MoWRu₅Cu (Amm2) by WC -> mean density of states in a window of roughly ±0.4 eV centred on EF 0.789 states/eV per atom
In₂Al₄PSb₅ (P1), neutral antimony vacancy (V(Sb)) (site 1 of 5), 24-atom supercell, referenced to the pure elements by MS1 (remark: doubtful: it includes the strain energy of another functional's geometry) -> formation enthalpy 3.28 eV
HfTiS₄ (P-1) by HSE06+D3 -> length of lattice vector a 3.508 Å, unit-cell edge length b 6.073 Å, c 6.874 Å, D_calc 4.667 g/cm³, average nearest-neighbor distance 2.442 Å, mean nearest-neighbour (NN) distance of hafnium for a coordination number of 6 2.512 Å
V₂NbMoS₈ (Imm2) by HSEsol -> maximum spin magnetic moment on a single atom 1.154 μB
Y₅PtAu₄ (P4/mmm), (110) slab, 10.0 Å thick layer by DFT (PBEsol) -> surface formation energy 1.10 J m-2
Mg2HfO4 (C2/m), (100) surface, 5.3 Å film by HISS+SOC -> E_vac − E_VBM 7.76 eV
MoCrAs₄ (Cm) by HSE06 hybrid DFT -> mean density of states in a window of roughly ±0.4 eV centred on EF 0.173 states/eV per atom
Y₅Ge₃O (P6₃/mcm), oxygen-site nitrogen (N(O)), sublattice concentration 1/4 by r2SCAN meta-GGA -> length of lattice vector a 8.436 Å, c 6.308 Å, avg. dopant–NN distance (6 neighbors) 2.454 Å, relative variation of the volume per atom 0.402 %
Ti4Pt4GeSi3 (R3m), neutral Pt-on-Ti antisite (site 1 of 4), 36-atom cell, from the pure elements by DFT (PBEsol) -> formation enthalpy 4.01 eV
InGa2AlP4 (P1), neutral Ga vacancy (site 2 of 2), 48-atom cell by r2SCAN meta-GGA -> average outward breathing displacement of the defect's nearest neighbours -0.050 Å, maximum atomic displacement in the host lattice 0.186 Å
LiCu₂SbSe₄ (I-42m), antimony-site magnesium (Mg(Sb)), sublattice concentration 1/4 by AM05 (remark: doubtful: it includes the strain energy of another functional's geometry) -> substitutional energy -0.72 eV
HfZr₂S₃Te₃ (P1), sulfur-site phosphorus (P(S)) (next to 2 Hf and 1 Zr), sublattice concentration 1/12 by rVV10 -> mean density of states in a window of roughly ±0.4 eV centred on EF 0.219 states/eV per atom
Co₂PtAl₃ (P2/m) by DFT-LDA -> mean density of states in a window of roughly ±0.4 eV centred on EF 0.474 states/eV per atom
NiSnSb2 (P3m1) by SevenNet-0 (machine-learned potential) (remark: doubtful: it relaxed to a cell whose proportions differ from the given one's by over 8%) -> lowest optical phonon frequency at Γ (imaginary shown as negative) 34.02 cm⁻¹
Zr₃Sc₃Sn₂ (Fmmm) by r2SCAN meta-GGA -> D_calc 5.987 g/cm³, average nearest-neighbor distance 3.137 Å, length of lattice vector a 8.847 Å, unit-cell edge length b 8.899 Å, c 9.102 Å, mean nearest-neighbour (NN) distance of scandium for a coordination number of 12 3.164 Å
cristobalite-type germania (P4₁2₁2) by vdW-DF-cx -> hole effective mass mh* harmonically averaged over directions 2.829 m₀